We ran MACE-MPA-0 (machine-learned potential) on Ti2Cr2CN (space group Imma) and found that its formation energy is -0.9 eV/atom.

When CaY<sub>2</sub>SnO (space group P4/mmm) is calculated with r2SCAN meta-GGA, the density of states within about 0.2 eV of the Fermi level is 0.719 states/eV per atom, the Drude plasma energy (mean over directions) is 4.278 eV, the Drude plasma energy (in the basal plane) is 4.291 eV, the Drude plasma energy (along c) is 4.251 eV, the resistivity times mean free path, ρλ (mean over directions) is 12.79 10⁻¹⁶ Ω m² and the resistivity times mean free path, ρλ (in the basal plane) is 12.42 10⁻¹⁶ Ω m².

We ran GLLB-SC on K<sub>2</sub>ZnGeCl<sub>6</sub> (space group R3) (+1.5% biaxial strain in the (10-10) plane) and found that its calculated band gap is 6.2 eV.

We ran HLE17 on SnHg<sub>2</sub>Zn<sub>2</sub>Te<sub>5</sub> (space group R3m) and found that its hole mass (harmonic mean over directions) is 0.282 m_e.